{"compound": "charge-neutral VV centre with a single back-site tin in 3C-SiC under an applied strain of (−2, −1.1, −2)%", "method": "PBE spin-spin tensor", "zero-field splitting D [MHz]": 1669, "zero-field splitting parameter E [MHz]": 76.6}
{"compound": "NV⁻ center in diamond with Si at both the cap and back sites under (+0.6, +0.6, 0)% strain", "method": "VASP (PBE)", "zero-field splitting D [MHz]": 2079, "zero-field splitting parameter E [MHz]": 329, "A_iso(¹³C, C1) [MHz]": 97.1, "dipolar hf parameter b (¹³C, C1) [MHz]": 27.6}
{"compound": "NV⁻ in 3C-SiC with back C+Sn+Sn at (+2, +2, 0)% strain", "method": "VASP (PBE)", "zero-field splitting D [MHz]": 1745, "zero-field splitting parameter E [MHz]": 390, "A_iso(¹³C, C1) [MHz]": 41.7}